Calculated properties

[ωB97M-V/SMD//B3LYP-D4 with no outer waters] aqueous species Fe(C6H5O7)(H2O)3⁻, octahedral, quintet, ligand bound by 1 alcohol OH and 2 carboxyl O, protonated at coordinated alcohol O; ligand, in any protonation state: citrate: lowest Fe–O(carboxyl) Wiberg bond index = 0.19, WBI_max for Fe–O(carboxyl) = 0.22, Wiberg bond order from Fe to the ligand's alcohol OH = 0.15, smallest Fe–O(water) Wiberg bond index (WBI) = 0.14, max Wiberg BO for Fe–aqua bonds = 0.15
[ωB97M-V/SMD//B3LYP-D4 with no outer waters] aqueous species Fe(C3H2O4)2(H2O)2⁻, octahedral, sextet, ligand bound by 4 carboxyl O; ligand, in any protonation state: malonate: lowest Fe–O(carboxyl) Wiberg bond index = 0.31, WBI_max for Fe–O(carboxyl) = 0.35, Wiberg bond index (WBI) of the Fe–water bond = 0.17